First-principles data

We ran rev-vdW-DF2 on CH3CCHC(CH3)O adsorbed on Al/Cu-terminated η2-CuAl(001) (axes b < c < a) and found that its sum of net atomic Bader charges over the adsorbate is -1.78 e, its ΔΦ upon adsorption (1 adsorbate per 1.23 nm²) is -0.25 eV and its maximum harmonic vibrational wavenumber of the adsorbate is 3039 cm^-1. When the reaction Hf(CpH)(NH2)Cl* → Hf(NH2)Cl* + CpH* on Hf/N-terminated HfN(100) is calculated with harmonic transition-state theory on optB88-vdW//rev-vdW-DF2 (remark: the same calculation in rev-vdW-DF2 missed its lab check on barriers; the barrier may be too low, as DFT didn't follow the whole path), the log10 of the forward rate constant in s⁻¹ at 200 °C is -2.2, the log10 of the forward rate constant in s⁻¹ at 300 °C is 0.6, the log10 of the forward rate constant in s⁻¹ at 400 °C is 2.6 and the base-10 logarithm of the per-site reverse rate constant in s⁻¹ at 300 °C and unit coverages is 3.6. When an SnS-type monolayer of Pb2STe (Pb and S above, Pb and Te below) (relaxed from a polar start) is calculated with GGA-PBEsol (remark: not checked against measurements), the lattice constant along the armchair direction is 4.516 Å, the lattice constant along the zigzag (ZZ) axis is 4.370 Å, the out-of-plane distance Δz between the two surface atomic planes is 2.98 Å, the armchair-axis polar displacement δ of the metal atoms is 0.241 Å, the in-plane polarization P_2D is 163 pC/m and the ΔV (vacuum above minus vacuum below) is 0.203 V. When the recoil ejection of ZrF from the surface of fluorinated monoclinic ZrO2(001), with 7.5 bridging F per nm² (kick along the outward normal to the group ZrF as a whole with ligands that it shared with its neighbours, which has 4 Zr-O, 1 Zr-F and 1 F-Zr bonds to the surface and whose Zr lies 1.14 Å below the highest atom, 1.07 nm² cell at 0 K) is calculated with r2SCAN meta-GGA (remark: not checked against measurements), the energy required to fully detach neutral ZrF without re-optimisation of either fragment is 19.84 eV.